With hybrid DFT (HSE06), we obtain for wurtzite ZnTe [P63mc, hexagonal] (uniaxial strain ∥ [11-20]: +1%) an avg. transverse strain εT of -0.266 %. With DFT-PBEsol, we obtain for MnFe3Ni12 [P4/mmm] (+0.5% uniaxial strain along [110]) an avg. transverse strain εT of -0.135 %. Calculations on PdAg2Cu3Sn6 [P3m1] (+2% uniaxial strain along [0001]) with DFT (r2SCAN) yield an avg. transverse strain εT of -0.500 %. Calculations on AuVF6 [R-3] (+1% uniaxial strain along [0001]) with hybrid DFT (HSE06) yield an avg. transverse strain εT of -0.147 %. Calculations on Au2SnSb [P4/mmm, tetragonal] (uniaxial strain ∥ [110]: +0.8%) with DFT (r2SCAN) yield an avg. transverse strain εT of -0.151 %. Calculations on Sr2Pd3ZnGe4 [P-4m2] (-0.5% uniaxial strain along [001]) with DFT (r2SCAN) yield an avg. transverse strain εT of 0.197 %. With DFT (r2SCAN), we obtain for Ti2Co5NiAl4 [I4/mmm, tetragonal] (uniaxial strain ∥ [001]: +0.5%) an avg. transverse strain εT of -0.187 %. Calculations on Co3Pt4Cu5 [P3m1, trigonal] (uniaxial strain ∥ [11-20]: +0.75%) with DFT-PBEsol yield an avg. transverse strain εT of -0.227 %. Calculations on V6Ru7 [R-3m, rhombohedral] (uniaxial strain ∥ [0001]: -0.75%) with DFT (r2SCAN) yield an avg. transverse strain εT of 0.279 %. Calculations on Sc2GaSb [Cmcm, orthorhombic] (uniaxial strain ∥ [001]: -2.4%) with DFT (r2SCAN) yield an avg. transverse strain εT of 0.652 %. With DFT (r2SCAN), we obtain for PtTi4Al5 [P4/m, tetragonal] (uniaxial strain ∥ [001]: -1.2%) an avg. transverse strain εT of 0.525 %. Calculations on Ba2InBi5 [I4mm, tetragonal] (uniaxial strain ∥ [110]: -1.2%) with DFT-PBEsol yield an avg. transverse strain εT of 0.509 %. With hybrid DFT (HSE06), we obtain for InAl3As2P2 [P3m1, trigonal] (uniaxial strain ∥ [11-20]: -1.5%) an avg. transverse strain εT of 0.369 %. Calculations on Mn2RuAuSb2 [P-4m2] (+2% uniaxial strain along [110]) with DFT-PBEsol yield an avg. transverse strain εT of -0.827 %. Calculations on TiPdGe [P-62m, hexagonal] (uniaxial strain ∥ [1-100]: +1%) with DFT (r2SCAN) yield an avg. transverse strain εT of -0.347 %. With DFT-PBEsol, we obtain for BaSrCo4O8 [P-3, trigonal] (uniaxial strain ∥ [0001]: +1.5%) an avg. transverse strain εT of -0.467 %. Calculations on TiFe6Ge4Si2 [P6/mmm] (-1.5% uniaxial strain along [1-100]) with DFT-PBEsol (remark: doubtful) yield an avg. transverse strain εT of 0.391 %. Calculations on Ti3Ru2Cu [P4/mmm, tetragonal] (uniaxial strain ∥ [001]: +0.8%) with DFT (r2SCAN) yield an avg. transverse strain εT of -0.224 %. With DFT-PBEsol, we obtain for D019 Fe3Ge [P63/mmc, hexagonal] (uniaxial strain ∥ [0001]: -1.2%) an avg. transverse strain εT of 0.295 %. Calculations on VTi2Si3C6 [P3m1, trigonal] (uniaxial strain ∥ [11-20]: +2%) with DFT (r2SCAN) yield an avg. transverse strain εT of -0.488 %. With hybrid DFT (HSE06), we obtain for NaLaZr2O6 [R3] (-1.5% uniaxial strain along [1-100]) an avg. transverse strain εT of 0.486 %. With hybrid DFT (HSE06), we obtain for CsRb2RhO4 [I-4m2] (-1% uniaxial strain along [001]) an avg. transverse strain εT of 0.169 %. Calculations on Hf9Ta2NbO3 [P-3m1, trigonal] (uniaxial strain ∥ [0001]: -0.75%) with DFT (r2SCAN) yield an avg. transverse strain εT of 0.164 %. Calculations on SrIr2O6 [P-31m, trigonal] (uniaxial strain ∥ [0001]: +2.25%) with DFT (r2SCAN) yield an avg. transverse strain εT of -0.391 %. With r²SCAN+D3(BJ), we obtain for PtSSe [P3m1, trigonal] (uniaxial strain ∥ [11-20]: -0.5%) an avg. transverse strain εT of 0.275 %. Calculations on A-type Y2O3 [P-3m1] (-3.6% uniaxial strain along [1-100]) with hybrid DFT (HSE06) yield an avg. transverse strain εT of 1.769 %. With hybrid DFT (HSE06), we obtain for LiNbO3-type ZnTiO3 [R3c, rhombohedral] (uniaxial strain ∥ [0001]: +2.4%) an avg. transverse strain εT of -0.526 %. With hybrid DFT (HSE06), we obtain for Cu2CdHfSe4 [I-42m] (-1% uniaxial strain along [001]) an avg. transverse strain εT of 0.380 %. With DFT-PBEsol, we obtain for L10 MnGa (uniaxial strain ∥ [110]: +2%) (remark: not the ground state) an avg. transverse strain εT of -0.987 %. Calculations on delafossite AgAlO2 [R-3m] (-0.8% uniaxial strain along [1-100]) with hybrid DFT (HSE06) yield an avg. transverse strain εT of 0.148 %. With DFT (r2SCAN), we obtain for Hf3CoNi2Si3 [P3m1] (+3% uniaxial strain along [0001]) an avg. transverse strain εT of -0.939 %. Calculations on SrFeCr2O8 [P-3m1] (-1% uniaxial strain along [11-20]) with DFT (r2SCAN) yield an avg. transverse strain εT of 0.371 %.